{"compound": "amorphous In-Ga-Zn oxide (In:Ga:Zn = 2:1:1)", "system": "In atom (bonded to 5 O at 2.08 to 2.18 Å), defect-free, quenched sample 5", "method": "r2SCAN with semicore states", "remark": "such values missed their lab check, which had only other elements; a learned potential made the glass", "¹¹⁵In C_Q [MHz]": 201}